First-principles data

With r2SCAN+SOC, we obtain for free holes in RuBiTe (P21/c) (remark: The undoped crystal's own electrons and holes change the coefficient by 10 μV/K or more up to 10¹⁹ per cm³ at 600 K and up to 10²⁰ at 900 K, and the second set's often at heavier doping and lower temperature too. Those values, of which some even have their sign reversed, hang on the gap, and on giving electrons and holes the same relaxation time. r2SCAN usually makes a gap too narrow. HSE06 gives these bands a gap of 0.76 eV) a S (300 K, doping 1e+18 cm⁻³) of 493 uV/K, a S (300 K, doping 1e+19 cm⁻³) of 299 uV/K, a S (300 K, doping 1e+20 cm⁻³) of 138 uV/K and a S (300 K, doping 1e+21 cm⁻³) of 62 uV/K.
Calculations on PtBaAs2 (Cmcm) with PBEsol+SOC yield a ħω_ph at 50% of cumulative ρ(77 K) of 10 meV.